AuCuAgY₃Te₆ (space group P1, no. 1) by r²SCAN's bands fitted to HSE06's (with spin-orbit coupling) => band gap of the bands used, in HSE06 with spin-orbit coupling 0.70 eV
Ga₁₂CdK₄Sb₆P₄ (space group I4̄3m, no. 217), temperature: 900, bands: hse06, carriers: electrons, doping: 19 by r²SCAN's bands fitted to HSE06's (with spin-orbit coupling) => band gap of the bands used, in HSE06 with spin-orbit coupling 1.06 eV
PbPtSe3 (space group R-3) by r²SCAN's bands fitted to HSE06's (with spin-orbit coupling) => band gap of the bands used, in HSE06 with spin-orbit coupling 0.59 eV
Cd2SbAs (space group P21/c), temperature: 600, bands: hse06, carriers: holes, doping: 19 by r²SCAN's bands fitted to HSE06's (with spin-orbit coupling) => band gap of the bands used, in HSE06 with spin-orbit coupling 0.37 eV
Bi₂SeS₂ (space group Pnma, no. 62) by r²SCAN's bands fitted to HSE06's (with spin-orbit coupling) => band gap of the bands used, in HSE06 with spin-orbit coupling 1.24 eV
cinnabar (HgS), temperature: 900, bands: hse06, carriers: electrons, doping: 19 by r²SCAN's bands fitted to HSE06's (with spin-orbit coupling) => band gap of the bands used, in HSE06 with spin-orbit coupling 2.20 eV
Sn₃Au₃Pt₂Sc₅Sb₂ (space group Imm2, no. 44), temperature: 300, bands: hse06, carriers: holes, doping: 19 by r²SCAN's bands fitted to HSE06's (with spin-orbit coupling) => band gap of the bands used, in HSE06 with spin-orbit coupling 0.37 eV
ScGeSbTe₄ (space group Pnma, no. 62) by r²SCAN's bands fitted to HSE06's (with spin-orbit coupling) => band gap of the bands used, in HSE06 with spin-orbit coupling 0.57 eV